Computed values

In on Hf's site (charge -1; 0.6 Å into the amorphous HfO2 from the interface; nearest its centre are In at 0.0 Å, O at 2.0 Å and O at 2.0 Å) in a stack of amorphous HfO₂ film on amorphous InGaZn₄O₇ was studied in PBEsol on HSE06 geometries (remark: atoms' shifts narrowly missed their lab check; one small model of the interface), where its initial-state contribution to the defect-induced Zn 2p binding-energy shift ΔEB of an individual atom 3.1 Å from the defect center (algebraically higher of 2 distinct shifts at that distance) equals -0.24 eV, its defect-induced initial-state O 1s CLS of a single atom at 3.1 Å from the centre of the defect equals -0.15 eV, its defect-induced initial-state Zn 2p CLS of a single atom at 3.4 Å from the centre of the defect equals -0.20 eV, its defect-induced initial-state Hf 4f CLS of a single atom at 3.5 Å from the centre of the defect equals -0.17 eV, its defect-induced initial-state Zn 2p CLS of a single atom at 3.5 Å from the centre of the defect equals -0.18 eV and its change in O 1s binding energy on introducing the defect (initial-state model, single atom, lower in value of 2 kinds of site 3.6 Å from the defect centre) equals -0.22 eV.